{"compound": "α-cristobalite SiO2(101) surface with 4.9 single silanol groups per nm²", "system": "band of the Si-O stretch of O bonded to Hf and Si (mixed with the Hf-O stretch of O bonded to Hf and Si; one mode per cell) at the reacting site after the step O-Hf(C5H5)(NMe2)(OH)* + H2O → O-Hf(C5H5)(OH)2* + HNMe2 (earlier: HfCp(NMe2)3 binds at O-H and loses NMe2 as HNMe2, then H2O replaces the grafted group's NMe2 with OH, releasing HNMe2), lateral cell size 1.6 nm²", "method": "r2SCAN+rVV10", "remark": "not checked against measurements; the product may have lower forms", "infrared intensity per cell for polarization perpendicular to the surface [km/mol]": 270}
{"compound": "a-HfO2 surface at a coverage of 6.7 OH/nm²", "system": "band of the bend of OH bonded to two Hf (mixed with the antisymmetric Hf-O stretch of O bonded to two Hf; the 2nd highest in wavenumber of 4 such; 2 modes per cell) at the reacting site after the step O-H* + HfCl4 → O-HfCl3* + HCl, lateral cell size 1.2 nm²", "method": "DFT-PBEsol", "remark": "not checked against measurements; one small patch, and a learned potential made the glass; the product may have lower forms", "infrared intensity per cell for polarization perpendicular to the surface [km/mol]": 110}
{"compound": "(0001)-oriented β-Si3N4 with 6.0 NH2 and 6.0 NH surface species per nm²", "system": "band of the rock of CH3 bonded to C (mixed with the twist of CH2 bonded to C and Si; one mode per cell) at the reacting site after the step N-H* + Si(nPr)(OMe)3 → N-Si(nPr)(OMe)2* + MeOH, lateral cell size 1.5 nm²", "method": "DFT-PBEsol", "remark": "not checked against measurements; the product may have lower forms", "infrared intensity per cell for polarization perpendicular to the surface [km/mol]": 2.1}
{"compound": "amorphous InGaZnO4 with 6.9 OH per nm²", "system": "band of the bend of OH bonded to In and Zn (the lower in wavenumber of 2 such; one mode per cell) at the reacting site before the step O-H* + O-SiH2(NEt2)* → (O)2SiH2* + HNEt2 (earlier: SiH2(NEt2)2 binds at O-H and loses NEt2 as HNEt2), 1.2 nm² cell", "method": "r2SCAN+rVV10", "remark": "not checked against measurements; one small patch, and a learned potential made the glass; less sure, as it couples to atoms that were held", "infrared intensity per cell for polarization perpendicular to the surface [km/mol]": 4.6}
{"compound": "pristine Si(001)(2×1)", "system": "band of the bend of GeH bonded to Ge and two Si (2 modes per cell) at the reacting site after the step SiHCl3(g) → SiCl3* + H* (at the two atoms of one dimer (bare Ge and bare Ge)), lateral cell size 2.4 nm²", "method": "rev-vdW-DF2", "remark": "not checked against measurements; the product may have lower forms", "infrared intensity per cell for polarization perpendicular to the surface [km/mol]": 0.3}
{"compound": "uncovered (110) face of molybdenum", "system": "band of the N-H stretch of NH bonded to two Mo and N (one mode per cell) at the reacting site after the step N2H4 → NHNH2* + H* (N2H4 dissociates at a bond to H), lateral cell size 1.1 nm²", "method": "DFT-PBEsol", "remark": "not checked against measurements; the product may have lower forms", "infrared intensity per cell for polarization perpendicular to the surface [km/mol]": 1.7}
{"compound": "uncovered (0001) face of ruthenium", "system": "band of the antisymmetric Si-C stretch of CH3 bonded to Ru and Si (one mode per cell) at the reacting site before the step SiMe3* → SiMe2* + Me* (earlier: SiMe3(NMe2) dissociates at its bond to NMe2), lateral cell size 1.0 nm²", "method": "rev-vdW-DF2", "remark": "not checked against measurements", "infrared intensity per cell for polarization perpendicular to the surface [km/mol]": 0.0}
{"compound": "bare Ir(111)", "system": "band of the skeletal bend at N bonded to two C and two Ir (mixed with the rock of CH3 bonded to N; the highest in wavenumber of 3 such; one mode per cell) at the reacting site before the step SiMe3* → SiMe2* + Me* (earlier: SiMe3(NMe2) dissociates at its bond to NMe2), 1.0 nm² cell", "method": "DFT-PBEsol", "remark": "not checked against measurements", "infrared intensity per cell for polarization perpendicular to the surface [km/mol]": 0.1}